Computed values

We ran DFT (PBE) on VMn4Si2 (P42nm, tetragonal) and found that its lattice constant a is 6.543 Å and its lattice constant c is 3.926 Å.
We ran optB88-vdW on 3R-cuprous chromite (external pressure of 6 GPa) (remark: doubtful: the cell isn't fully relaxed) and found that its net moment is 0.19 μB per atom.
When an ultrathin sheet of carbon is calculated with DFT (PBEsol), the lattice constant a is 2.462 Å, the mean distance to the nearest neighbour is 1.421 Å, the height between the outermost atoms is 0.000 Å, the shortest distance from C to its first shell of neighbours is 1.421 Å and the longest distance from C to its first shell of neighbours is 1.421 Å.
We ran r2SCAN meta-GGA on dichromium nitride (P-31m, trigonal) (cell parameters taken from Ta2N) and found that its density of states within about 0.2 eV of the Fermi level is 0.967 states/eV per atom, its spin polarisation near the Fermi level is 43.84 % and its largest spin moment on one atom is 2.075 μB.
When LuYZrTa (Pmm2, orthorhombic) is calculated with r2SCAN meta-GGA, the volume is 24.7 Å³ per atom.
When γ-vanadium dihydride (Fm-3m, cubic) is calculated with DFT (PBEsol), the lowest optical phonon at the zone centre (negative if imaginary) is 1208 cm⁻¹.
We ran DFT (PBEsol) on ZnB2CSi (Pmn21, orthorhombic) (external pressure of 6 GPa) and found that its volume is 11.1 Å³ per atom.
When MgAl2HfO6 (P4/mmm, tetragonal) is calculated with HSE06@PBE, the theoretical smallest direct gap is 4.711 eV.
We ran r2SCAN meta-GGA on NaCu4Sb2 (R-3m, rhombohedral) and found that its lattice constant a is 4.239 Å, its lattice constant c is 25.43 Å, its density is 6.552 g/cm³ and its mean distance to the nearest neighbour is 2.648 Å. As measured, it has a = 4.262, c = 25.413 Å (CaCu4P2 type).
When strontium diazenide (I4/mmm, tetragonal) is calculated with DFT (PBEsol), the volume is 14.8 Å³ per atom.
We ran DFT (PBE) on Al2AsSb (R3m) (-1.5% biaxial strain in the (0001) plane) and found that its volume is 26.2 Å³ per atom.
We ran MACE-MPA-0 (machine-learned potential) on Al3Ge (P63/mmc, hexagonal) and found that its energy of formation is 0.11 eV per atom.
We ran r2SCAN meta-GGA on In3AsSb2 (I-4m2, tetragonal) and found that its lowest optical phonon at the zone centre (negative if imaginary) is 40.76 cm⁻¹.
We ran DFT-LDA on ZrTiS4 (P-6m2, hexagonal) (remark: doubtful) and found that its density of states within about 0.2 eV of the Fermi level is 0.357 states/eV per atom.
When In3GaSbAs3 (R3m, rhombohedral) (+0.5% biaxial strain parallel to (0001)) is calculated with DFT (PBE), the lattice constant a is 4.407 Å, the lattice constant c is 42.76 Å, the density is 5.270 g/cm³, the mean distance to the nearest neighbour is 2.637 Å, the shortest distance from As to its first shell of neighbours is 2.493 Å and the longest distance from As to its first shell of neighbours is 2.693 Å.
We ran PET-OMat-S (machine-learned potential) on Al3NP2 (P3m1, trigonal) and found that its energy of formation is -0.61 eV per atom.
We ran PET-MAD-S 1.6 (machine-learned potential) on TiSiO4 (F-43m) and found that its lowest optical phonon at the zone centre (negative if imaginary) is -34.59 cm⁻¹.
We ran MACE-MPA-0 (machine-learned potential) on Mn2FeNi (P4/mmm) (remark: without LO-TO splitting) and found that its top optical phonon is 230 cm⁻¹.
We ran PW91 on FeAlNP (P3m1, trigonal) (cell parameters taken from FeAlNAs) and found that its theoretical band gap is 0.00 eV.
We ran MACE-MPA-0 (machine-learned potential) on LuInSi2O7 (C2, monoclinic) and found that its shear modulus (Hill average) is 65.25 GPa, its Young's modulus (Hill average) is 170.5 GPa, its Poisson's ratio (Hill average) is 0.306, its longitudinal speed of sound in a polycrystal is 6.523 km/s, its transverse speed of sound in a polycrystal is 3.446 km/s and its elastic Debye temperature is 493.1 K.
We ran DFT (PBEsol) on Si3Ge3N8 (Pm) (-2.25% biaxial strain in the (001) plane) and found that its energy relative to the unstrained cell is 14.90 meV/atom and its mean in-plane stress, positive in tension is -9.537 GPa.
We ran mBJ on gamma-HMnO2 (+0.75% shear deformation between [100] and [010]) and found that its net moment is 0.00 μB per atom.
We ran PET-OMat-S (machine-learned potential) on VNbO4 (Cmmm, orthorhombic) (+0.8% biaxial strain parallel to (001)) and found that its energy relative to the unstrained cell is 1.300 meV/atom and its mean in-plane stress, positive in tension is 2.231 GPa.
We ran r2SCAN meta-GGA on NbMoN2 (P-3m1) (+2% biaxial strain in the (0001) plane, other dimensions held) and found that its mean distance to the nearest neighbour is 2.221 Å, its shortest distance from N to its first shell of neighbours is 2.213 Å and its longest distance from N to its first shell of neighbours is 2.243 Å.